Calculated properties

compound & case & functional & remark & result \\
\hline
the gas-phase silylation HfCl4 + Si2Cl6 → Hf(SiCl3)Cl3 + SiCl4 & - & PBE0-D3(BJ)//ωB97X-D3(BJ) & not checked against measurements & enthalpic barrier at 298 K from infinitely separated reactants along the singlet reaction path 173.2 kJ mol⁻¹ \\
gas-phase abstraction reaction of Cl atoms with Ta(CH$_3$)$_3$Cl$_2$ to give Ta(CH$_2$)(CH$_3$)$_2$Cl$_2$ and HCl & - & PBE0-D3(BJ)//ωB97X-D3(BJ) & the same calculation in ωB97M-V missed its lab check on activation energies; the saddle lies below the separated products & enthalpic barrier at 298 K from infinitely separated reactants along the doublet reaction path -37.1 kJ mol⁻¹ \\
the gas-phase protolysis Ga(C2H5)2(OH) + H2O → Ga(C2H5)(OH)2 + C2H6 & - & r2SCAN-D4//ωB97X-D3(BJ) & the same calculation in ωB97M-V missed its lab check on activation energies & enthalpic barrier at 298 K from infinitely separated reactants along the singlet reaction path 32.5 kJ mol⁻¹ \\
bimolecular gas-phase exchange Mo(CH$_2$CHCH$_2$)$_4$ + Si$_2$H$_6$ → MoH(CH$_2$CHCH$_2$)$_3$ + CH$_2$CHCH$_2$SiH$_2$SiH$_3$ & - & ωB97M-V//ωB97X-D3(BJ) & not checked against measurements; part of the path wasn't followed, so the barrier may be higher & enthalpic barrier at 298 K from infinitely separated reactants along the singlet reaction path 125.8 kJ mol⁻¹ \\
gas-phase insertion pathway from RuOF$_4$ + SiF$_2$ to RuO(SiF$_3$)F$_3$ & - & PW6B95-D3(BJ)//ωB97X-D3(BJ) (ωB97X-V for some structures) & the same calculation in ωB97M-V missed its lab check on activation energies & enthalpic barrier at 298 K from infinitely separated reactants along the singlet reaction path -6.6 kJ mol⁻¹ \\
homogeneous gas-phase abstraction Al(CH$_3$CH(CH$_3$)O)(CH$_3$)$_2$ + NH$_2$ ⟶ Al(CH$_3$CH(CH$_2$)O)(CH$_3$)$_2$ + NH$_3$ & - & PBE0-D3(BJ)//ωB97X-D3(BJ) & the same calculation in ωB97M-V missed its lab check on activation energies; the saddle lies below the separated products & enthalpic barrier at 298 K from infinitely separated reactants along the doublet reaction path -71.0 kJ mol⁻¹ \\
gas-phase Al(CH$_3$CH(CH$_3$)O)(CH$_3$)$_2$ + CH$_3$OH → Al(CH$_3$CH(CH$_3$)O)(CH$_3$O)(CH$_3$) + CH$_4$ & - & CCSD(T)//ωB97X-D3(BJ) & the same calculation in ωB97M-V missed its lab check on activation energies & enthalpic barrier at 298 K from infinitely separated reactants along the singlet reaction path -12.3 kJ mol⁻¹ \\
gas-phase protolysis MnCp2 + CH3CH2OH → Mn(CH3CH2O)Cp + CpH & - & PBE0-D3(BJ)//ωB97X-D3(BJ) & the same calculation in ωB97M-V missed its lab check on activation energies; the saddle lies below the separated products; a ground state's spin is unsure & activation enthalpy at 298 K (from separated reactants, sextet path) 14.8 kJ/mol \\
the gas-phase protolysis Ir(cod)Cp + N2H4 → Ir(NH2NH)(cod) + CpH & cod: 1,5-cyclooctadiene & r2SCAN-D4//ωB97X-D3(BJ) & the same calculation in ωB97M-V missed its lab check on activation energies; the saddle lies below the separated products & enthalpic barrier at 298 K from infinitely separated reactants along the singlet reaction path 86.0 kJ mol⁻¹ \\
protolytic ligand substitution of RhCl3(g) with HN(CH3)2(g) that produces Rh(N(CH3)2)Cl2(g) and releases HCl(g) & - & CCSD(T)//ωB97X-D3(BJ) & the same calculation in ωB97M-V missed its lab check on activation energies; the saddle lies below the separated products; a ground state's spin is unsure; its basis overbinds saddles with such heavy atoms, so the barrier is probably too low & ΔH‡(298 K) relative to separated reactants on the triplet surface -25.5 kJ mol⁻¹ \\
the gas-phase ligand exchange RuCl4 + Si2H6 → RuHCl3 + SiH3SiH2Cl & - & PW6B95-D3(BJ)//ωB97X-D3(BJ) (ωB97X-V for some structures) & not checked against measurements; a ground state's spin is unsure; a lower saddle may exist & enthalpic barrier at 298 K from infinitely separated reactants along the singlet reaction path 50.0 kJ mol⁻¹ \\
bimolecular gas-phase exchange SiHCl$_3$ + SiH$_4$ → SiH$_2$Cl$_2$ + SiH$_3$Cl & - & PBE0-D3(BJ)//ωB97X-D3(BJ) & not checked against measurements & enthalpic barrier at 298 K from infinitely separated reactants along the singlet reaction path 173.3 kJ mol⁻¹ \\
gas-phase protolysis MnCp2 + CH3OH → Mn(CH3O)Cp + CpH & - & ωB97M-V//ωB97X-D3(BJ) & this method missed its lab check on activation energies; the saddle lies below the separated products; a ground state's spin is unsure & activation enthalpy at 298 K (from separated reactants, sextet path) 29.8 kJ/mol \\
gas-phase reaction SnH$_3$Cl + H$_2$ → SnH$_4$ + HCl & - & PW6B95-D3(BJ)//ωB97X-D3(BJ) & the same calculation in ωB97M-V missed its lab check on activation energies & enthalpic barrier at 298 K from infinitely separated reactants along the singlet reaction path 186.4 kJ mol⁻¹ \\
formation of Ga(C$_2$H$_4$)(C$_2$H$_5$)$_2$ and NH$_3$ from Ga(C$_2$H$_5$)$_3$ and NH$_2$ via gas-phase abstraction & - & ωB97M-V//ωB97X-D3(BJ) & this method missed its lab check on activation energies & enthalpic barrier at 298 K from infinitely separated reactants along the doublet reaction path -55.2 kJ mol⁻¹ \\
gas-phase reaction RuOF$_4$ + HCOOH → RuO(HCOO)F$_3$ + HF & - & PW6B95-D3(BJ)//ωB97X-D3(BJ) (ωB97X-V for some structures) & the same calculation in ωB97M-V missed its lab check on activation energies; the saddle lies below the separated products & enthalpic barrier at 298 K from infinitely separated reactants along the singlet reaction path -22.4 kJ mol⁻¹ \\